AMSET without the carriers' screening of phonons (r²SCAN's bands fitted to HSE06's, with spin-orbit coupling) predicts that NaYSnTe3 (C2/m) (temperature: 600, bands: hse06, carriers: holes, doping: 19) has an AMSET-calculated hole mobility μ_h at 600 K of 84 cm² V⁻¹ s⁻¹, an AMSET hole mobility along the second-best axis at 600 K of 65 cm² V⁻¹ s⁻¹, a fraction of hole scattering due to polar phonons in the pure crystal at 600 K of 96 %, an intrinsic hole–polar-phonon scattering rate at 600 K of 145.9 per ps, an AMSET-calculated mobility at 600 K for a hole concentration of 10¹⁹ cm⁻³ of 76 cm² V⁻¹ s⁻¹ and an electrical conductivity σ computed with AMSET for 10¹⁹ cm⁻³ hole doping at 600 K of 122 S/cm.
HSE06 hybrid DFT predicts that Na9Sr(CN2)5(N3) (P4/mmm) has a theoretical band gap of 4.12 eV.
r2SCAN meta-GGA predicts that BaMgSn2O6 (C2/m, #12) has a magnetic moment per atom of 0.00 Bohr magnetons per atom.
r2SCAN meta-GGA predicts that EuCuIn4 (Cmcm, #63) has an incompressibility of 55 GPa.
HSE06 hybrid DFT predicts that CuScOSe (P4/nmm, #129) has a theoretical direct band gap of 2.41 eV.
HSE06 hybrid DFT gives TiSn5O12 (Pc, #7) (carriers: electrons) a minimum vertical separation between the two lowest conduction bands near the CBM (HSE06, up to 5 eV) of 0.44 eV.
r²SCAN, for the best-conducting or the mean polarisation gives Zr2Ir (I4/mcm, #140) (remark: above a zero of ε1 at 0.44 eV that is too damped to count) a lowest plasmon excitation energy (polarization-averaged or polarized along the best-conducting direction) of 15.55 eV.
r2SCAN meta-GGA predicts that HfSnO4 (Pmmm, #47) has a LTC in the direction of easiest heat flow at 300 K from the phonon Boltzmann equation at the r2SCAN level of 37.16 W/(m·K).